DFT results

SevenNet-l3i5 (machine-learned potential) run on Mg2PtO4 [Cmmm] finished: volume = 11.4 Å^3/atom
LDA run on ZrHfNbN3 [P3m1] finished: volume = 11.0 Å^3/atom
HSE12 run on Ga4AsPSb2 [I-4] finished: volume = 24.8 Å^3/atom
PET-OMat-S (machine-learned potential) run on Mg2Sc2Ir4B [I4/mmm] finished: volume = 15.4 Å^3/atom